DFT results

With r2SCAN, we obtain for CoNi2Ga3Ge in R-3m a magnetic moment of 0.00 μ_B/atom. With r2SCAN+rVV10, we obtain for the (0001) surface of Ba2I2Pd in P-3m1 an IP of 6.04 eV. With r2SCAN (on a learned potential's structures, which DFT didn't relax again where its forces were small, with any size correction from that potential's own relaxations), we obtain for F5Li2Sb in Cm a migration energy for vacancy-mediated F diffusion along the most favorable pathway of 0.58 eV. Calculations on GaIn3Nb4Pt4 in I-42m with r2SCAN+rVV10 yield a bulk modulus K of 173 GPa.